When a Zn atom (bonded to 4 O; 2.43 Å from the defect) at interstitial H (charge -1; as a hydroxyl; nearest metals Zn at 2.4 Å, Ga at 2.6 Å, In at 2.6 Å, In at 2.9 Å and Zn at 3.2 Å) in amorphous InGaZnO4 is calculated with LAK on r2SCAN geometries (remark: such values missed their lab check; a learned potential made the glass; it may ionize in a larger cell; metals trap two of the electrons, and in HSE06 such forms are almost never as stable as charge +1; includes a lasting rearrangement of the glass), the ⁶⁷Zn NQCC (C_Q) is -22.8 MHz. When a Zn atom (bonded to 4 O; to 5 O without the defect; 2.66 Å from the defect) at an O vacancy holding one H (charge -1; as H on metal; the missing O was bonded to 3 In and 1 Zn; nearest metals In at 1.7 Å, Zn at 2.0 Å, Zn at 2.2 Å, Zn at 2.7 Å and Zn at 3.0 Å) in indium zinc oxide (amorphous, 1 In per 3 Zn) is calculated with LAK on r2SCAN geometries (remark: such values missed their lab check; a learned potential made the glass; it may ionize in a larger cell; metals trap two of the electrons, and in HSE06 such forms are almost never as stable as charge +1), the ⁶⁷Zn NQCC (C_Q) is 14.9 MHz.